* cryolite-type Na3LuF6 (space group P21/c): DFT-r2SCAN average of the 6 shortest interatomic distances from the Lu site 2.137 angstrom
* Lu₂GaAlO₆ (space group Cm, monoclinic): DFT-PBEsol average of the 6 shortest interatomic distances from the Lu site 2.195 angstrom
* LuScN₂ (space group C2/m, monoclinic): DFT-PBE average of the 6 shortest interatomic distances from the Lu site 2.338 angstrom